Computed values

Q: What does LAK on r²SCAN geometries give for an O atom (bonded to 1 In and 2 Ga; 2.40 Å from the defect) at an O vacancy (charge +2; the missing O was bonded to 1 In and 2 Ga; nearest metals Ga at 1.7 Å, Ga at 1.8 Å, In at 2.1 Å, Ga at 2.9 Å and Ga at 3.2 Å) in amorphous ternary oxide containing indium and gallium in a mole ratio of 1 to 1 (remark: such values missed their lab check; a learned potential made the glass; includes a lasting rearrangement of the glass)?
A: The ¹⁷O quadrupole coupling constant (C_Q) is 4.85 MHz.

Task: estimate the LAK on r²SCAN geometries result for an O atom (bonded to 3 Ga and 1 Zn; 3.98 Å from the defect) at an O vacancy holding two H (charge 0; as two H on metals; the missing O was bonded to 3 Ga; nearest metals Ga at 1.7 Å, Ga at 1.9 Å, Ga at 2.3 Å, Ga at 3.3 Å and Ga at 3.4 Å) in amorphous ternary oxide containing gallium and zinc in a mole ratio of 5 to 1 (remark: such values missed their lab check; a learned potential made the glass).
Answer: ¹⁷O quadrupole coupling constant (C_Q) -3.14 MHz

Q: What does HSE06 on r²SCAN geometries give for an O atom (bonded to 1 In and 2 Ga; 2.65 Å from the defect) at interstitial H (charge +1; as a hydroxyl; nearest metals Ga at 2.2 Å, Ga at 2.4 Å, Ga at 2.7 Å, Ga at 2.7 Å and Ga at 2.8 Å) in amorphous ternary oxide containing indium and gallium in a mole ratio of 1 to 2 (remark: such values missed their lab check; a learned potential made the glass; includes a lasting rearrangement of the glass)?
A: The ¹⁷O quadrupole coupling constant (C_Q) is 5.87 MHz.

Q: What does LAK on r²SCAN geometries give for an O atom (bonded to 2 In and 1 Ga; 3.91 Å from the defect) at an O vacancy holding one H (charge -1; as H on metal; the missing O was bonded to 2 In and 1 Ga; nearest metals Ga at 1.8 Å, In at 2.0 Å, In at 2.4 Å, In at 3.4 Å and In at 3.5 Å) in amorphous In-Ga oxide (In:Ga = 2:1) (remark: such values missed their lab check; a learned potential made the glass; it may ionize in a larger cell; metals trap two of the electrons, and in HSE06 such forms are almost never as stable as charge +1; includes a lasting rearrangement of the glass)?
A: The ¹⁷O quadrupole coupling constant (C_Q) is 4.01 MHz.

Task: estimate the r2SCAN meta-GGA result for an O atom (bonded to 1 In, 1 Ga and 2 Zn at 1.91 to 2.22 Å) in amorphous 3:2:1 indium-gallium-zinc oxide (quenched sample no. 4, free of defects) (remark: such values missed their lab check; a learned potential made the glass).
Answer: ¹⁷O quadrupole coupling constant (C_Q) 3.81 MHz and asymmetry parameter of the nuclear quadrupole interaction 0.55

Q: What does HSE06 on r²SCAN geometries give for an O atom (of a hydroxyl; neighbours Zn at 1.95 Å (which has 4 O), Zn at 2.03 Å (5 O), In at 2.40 Å (5 O); H at 0.970 Å; 0.97 Å from the defect) at interstitial H (charge -1; as a hydroxyl; nearest metals Zn at 2.5 Å, Zn at 2.5 Å, In at 2.7 Å, Ga at 2.7 Å and Zn at 3.2 Å) in amorphous In-Ga-Zn oxide (In:Ga:Zn = 2:1:3) (remark: such values missed their lab check; a learned potential made the glass; it may ionize in a larger cell; metals trap two of the electrons, and in HSE06 such forms are almost never as stable as charge +1)?
A: The ¹⁷O quadrupole coupling constant (C_Q) is -6.11 MHz and the asymmetry parameter of the nuclear quadrupole interaction is 0.59.

Task: estimate the LAK on r²SCAN geometries result for an O atom (bonded to 3 Ga; 3.11 Å from the defect) at an O vacancy holding two H (charge +2; as one H on metal and a hydroxyl; the missing O was bonded to 2 Ga and 2 Zn; nearest metals Ga at 1.7 Å, Ga at 2.3 Å, Zn at 2.4 Å, Zn at 2.5 Å and Ga at 3.5 Å) in amorphous ternary oxide containing gallium and zinc in a mole ratio of 2 to 1 (remark: such values missed their lab check; a learned potential made the glass; the sign means little, as η is near 1).
Answer: ¹⁷O quadrupole coupling constant (C_Q) 3.64 MHz

Task: estimate the r2SCAN meta-GGA result for an O atom (bonded to 3 In and 1 Zn; 3.03 Å from the defect) at an O vacancy (charge 0; the missing O was bonded to 4 In; nearest metals In at 1.9 Å, In at 2.3 Å, In at 2.6 Å, In at 2.6 Å and In at 2.8 Å) in amorphous 3:1:1 indium-gallium-zinc oxide (remark: such values missed their lab check; a learned potential made the glass; it may ionize in a larger cell).
Answer: ¹⁷O quadrupole coupling constant (C_Q) -1.26 MHz and asymmetry parameter of the nuclear quadrupole interaction 0.17

Q: What does HSE06 on r²SCAN geometries give for an O atom (bonded to 4 Zn; 3.87 Å from the defect) at interstitial H (charge -1; as H on metal; nearest metals Zn at 1.6 Å, Zn at 1.7 Å, In at 3.1 Å, In at 3.4 Å and Zn at 3.4 Å) in amorphous In-Ga-Zn oxide (In:Ga:Zn = 5:1:6) (remark: such values missed their lab check; a learned potential made the glass; usually not the lowest form at this charge; includes a lasting rearrangement of the glass)?
A: The ¹⁷O quadrupole coupling constant (C_Q) is 1.56 MHz.

Q: What does HSE06 on r²SCAN geometries give for an O atom (bonded to 1 In and 2 Ga at 1.84 to 2.24 Å) in amorphous ternary oxide containing indium and gallium in a mole ratio of 1 to 5 (quenched sample no. 8, free of defects) (remark: such values missed their lab check; a learned potential made the glass)?
A: The ¹⁷O quadrupole coupling constant (C_Q) is 5.78 MHz.

Task: estimate the HSE06 on r²SCAN geometries result for an O atom (bonded to 4 In; 3.89 Å from the defect) at an O vacancy holding two H (charge 0; as two H on metals; the missing O was bonded to 2 In and 2 Ga; nearest metals Ga at 1.8 Å, In at 2.3 Å, Ga at 2.5 Å, In at 2.6 Å and Ga at 3.5 Å) in amorphous ternary oxide containing indium and gallium in a mole ratio of 3 to 1 (remark: such values missed their lab check; a learned potential made the glass).
Answer: ¹⁷O quadrupole coupling constant (C_Q) -2.06 MHz

Task: estimate the LAK on r²SCAN geometries result for an O atom (bonded to 2 In and 2 Zn; 3.98 Å from the defect) at two interstitial H from a split H2 (charge 0; as one H on metal and a hydroxyl; the metals nearest to either H are In at 1.7 Å, Zn at 2.4 Å, Zn at 2.4 Å, In at 2.8 Å and Zn at 3.4 Å) in underdense amorphous InGaZnO₄ of density 4.75 g/cm³ (remark: such values missed their lab check; a learned potential made the glass; the structure isn't a minimum in HSE06).
Answer: ¹⁷O quadrupole coupling constant (C_Q) -1.44 MHz

Q: What does LAK on r²SCAN geometries give for an O atom (bonded to 1 In and 3 Zn; to 1 In and 2 Zn without the defect; 2.70 Å from the defect) at interstitial H (charge -1; as a hydroxyl; nearest metals Ga at 2.3 Å, Zn at 2.4 Å, Zn at 2.7 Å, In at 2.8 Å and Ga at 2.8 Å) in amorphous 1:3:2 indium-gallium-zinc oxide (remark: such values missed their lab check; a learned potential made the glass; metals trap two of the electrons, and in HSE06 such forms are almost never as stable as charge +1; includes a lasting rearrangement of the glass)?
A: The ¹⁷O quadrupole coupling constant (C_Q) is -1.79 MHz.

Q: What does HSE06 on r²SCAN geometries give for an O atom (bonded to 4 Zn; 3.19 Å from the defect) at interstitial H (charge -1; as a hydroxyl; nearest metals Zn at 2.4 Å, Zn at 2.4 Å, Zn at 2.6 Å, Zn at 2.8 Å and In at 2.9 Å) in amorphous ternary oxide containing indium and zinc in a mole ratio of 1 to 5 (remark: such values missed their lab check; a learned potential made the glass; it may ionize in a larger cell; metals trap two of the electrons, and in HSE06 such forms are almost never as stable as charge +1)?
A: The ¹⁷O quadrupole coupling constant (C_Q) is -1.82 MHz.

Task: estimate the HSE06 on r²SCAN geometries result for an O atom (bonded to 2 In and 1 Zn; 2.90 Å from the defect) at interstitial H (charge -1; as a hydroxyl; nearest metals In at 2.4 Å, In at 2.5 Å, Zn at 2.6 Å, In at 2.7 Å and In at 2.8 Å) in amorphous ternary oxide containing indium and zinc in a mole ratio of 2 to 1 (remark: such values missed their lab check; a learned potential made the glass; it may ionize in a larger cell; metals trap two of the electrons, and in HSE06 such forms are almost never as stable as charge +1; includes a lasting rearrangement of the glass).
Answer: ¹⁷O quadrupole coupling constant (C_Q) 4.71 MHz

Q: What does r2SCAN meta-GGA give for an O atom (bonded to 1 In, 1 Ga and 2 Zn; 2.72 Å from the defect) at an O vacancy with one H 2.5 Å away (charge +1; as H on metal; the missing O was bonded to 3 Ga; the metals nearest to the vacant site are Ga at 1.8 Å, Ga at 2.2 Å, Ga at 2.3 Å, Zn at 2.8 Å and Ga at 3.1 Å) in amorphous 1:4:1 indium-gallium-zinc oxide (remark: such values missed their lab check; a learned potential made the glass)?
A: The ¹⁷O quadrupole coupling constant (C_Q) is -2.95 MHz and the asymmetry parameter of the nuclear quadrupole interaction is 0.69.